DFT results

| Compound | Symmetry | Case | Theory | Remark | Result |
|---|---|---|---|---|---|
| hexagonal Cs5KP2 | P-6m2 | - | SevenNet-0 (machine-learned potential) | - | elastic constant C44 6.04 GPa; Poisson's ratio (Hill average) 0.375; longitudinal speed of sound in a polycrystal 2.235 km/s; transverse speed of sound in a polycrystal 0.999 km/s; elastic Debye temperature 94.32 K |
| orthorhombic MgTi4N5 | Immm | - | PET-MAD-S 1.6 (machine-learned potential) | - | lowest optical phonon at the zone centre (negative if imaginary) 181.9 cm⁻¹ |
| USb2 | P4/nmm | - | TASK | not the ground state | net magnetic moment 0.7 μB/atom |
| orthorhombic Mo2RhNi5 | Amm2 | - | DFT-PBEsol | - | formation energy -0.1 eV/atom |
| rhombohedral MgHg3S2Se2 | R3m | fixed MgCd3S2Se2 cell | DFT-HSE06 | - | calculated band gap 0.5 eV |
| monoclinic C12H9NOS2 | P2_1/c | pressure: 1 GPa | HSE06+D3 | - | calculated band gap 3.5 eV |
| monoclinic RbCr5S8 | C2/m | - | mTASK | - | largest spin moment on one atom 3.412 μB |
| triclinic C3H5NSe2 | P-1 | fixed C3H5NS2 cell | DD-RSH-CAM | - | calculated band gap 4.0 eV |
| trigonal Cu2Ag7 | P-31m | pressure: 6 GPa | DFT-PBEsol | - | density of states within about 0.2 eV of the Fermi level 0.235 states/eV per atom |
| NiPd | Pmma | at 9 GPa | DFT-r2SCAN | - | net magnetic moment 0.6 μB/atom |
| hexagonal UIr6Ge6 | P6/mmm | - | HSE12 | not the ground state | net magnetic moment 0.2 μB/atom |
| Ca2Au5Al2 | P4/mmm | -1% biaxial strain in the (100) plane | DFT-PBEsol | doubtful | density of states within about 0.2 eV of the Fermi level 0.419 states/eV per atom |
| CaMg5GaSn | C2/c | - | r2SCAN+D3(BJ)-ATM | - | volume 24 Å³/atom |
| monoclinic Ca2Pd6Ga | C2/m | - | DFT-PBEsol | - | density of states within about 0.2 eV of the Fermi level 0.376 states/eV per atom |
| tetragonal Be2HgZn2Te5 | I-4m2 | - | DFT-PBEsol | without LO-TO splitting | highest zone-center phonon frequency 479 cm-1 |
| tetragonal Tl2MnSiS4 | I-42m | fixed Tl2MnSiSe4 cell | DFT-HSE06 | doubtful | hole mass (harmonic mean over directions) 1.210 m_e |